DFT results

* orthorhombic Ga1 Pd6 Zr1 (#65), ordered variant in Cmmm: PET-OMat-S (machine-learned potential) incompressibility 153 GPa
* orthorhombic Br3 Cl1 Cs2 Ge1 (#71): HSE06 conduction-band effective mass 0.21 m₀